Calculations on Al2TaSc in P4/mmm with DFT (r2SCAN) yield a reflectivity at 450 nm of 51 %, a reflectivity at 550 nm of 51 %, a reflectivity at 633 nm of 54 % and a reflectivity at 650 nm of 53 %. With DFT (r2SCAN), we obtain for YPtAuGa2 in P4/nmm a L* value of 80, a color coordinate a* of 2, a CIE b* of 11 and a chroma C* of 11. With r2SCAN+U, we obtain for GeW6O18 in Amm2 a volume of 14.6 Å³ per atom. Calculations on Li3K2I5 in C2/m with r2SCAN+rVV10 yield a computed electronic band gap of 4.64 eV.